An O atom (bonded to 1 In and 2 Zn; 3.10 Å from the defect) at interstitial H (charge +1; as a hydroxyl; nearest metals Zn at 2.4 Å, Zn at 2.5 Å, Zn at 2.5 Å, In at 2.7 Å and Ga at 2.9 Å) in a-InGaZnO4 was studied in HSE06 on r²SCAN geometries (remark: such values missed their lab check; a learned potential made the glass), where its C_Q(¹⁷O) equals 5.24 MHz.